When AlB₃N₄ (Imm2, no. 44) (under an applied pressure of 4.5 GPa) is calculated with r²SCAN+D3(BJ), the longest distance from N to its first shell of neighbours is 1.556 Å and the change in volume is -9.191 %.
We ran DFT (PBE) on ordered YSc₀.₅In₀.₅N₂ (C2/m, no. 12) ((100) plane strained biaxially by +1%) and found that its longest distance from N to its first shell of neighbours is 2.453 Å and its strain normal to the (100) plane is -0.505 %.